Computed values

Formula	Case	Theory	Remark	O 1s binding energy shift without final-state effects, relative to the O average in the defect-free film [eV]	Initial-state O 1s core-level binding energy shift relative to the same atom in the defect-free structure [eV]
amorphous form of InGaZnO4	O atom (neighbours Ga at 1.84 Å (which has 4 O), Ga at 1.84 Å (4 O), Zn at 2.03 Å (4 O); 3.77 Å from the defect) at an O vacancy (charge 0; the missing O was bonded to 1 In and 2 Ga; nearest metals Ga at 1.9 Å, In at 2.2 Å, Ga at 3.0 Å, In at 3.0 Å and Zn at 3.5 Å)	r2SCAN	not checked against measurements; a learned potential made the glass; includes a lasting rearrangement of the glass; with the core hole its sign may differ	0.00	-0.89
amorphous In-Zn oxide (In:Zn = 5:1)	O atom (bonded to 3 In; to 4 In without the defect; 2.77 Å from the defect) at interstitial H (charge -1; as a hydroxyl; nearest metals In at 2.4 Å, In at 2.6 Å, In at 2.6 Å, In at 2.9 Å and In at 3.0 Å)	r2SCAN	not checked against measurements; a learned potential made the glass; it may ionize in a larger cell; metals trap two of the electrons, and in HSE06 such forms are almost never as stable as charge +1; includes a lasting rearrangement of the glass; without the cell's charged background, about 0.2 eV higher per unit of positive charge; with the core hole its sign may differ	-0.58	-0.66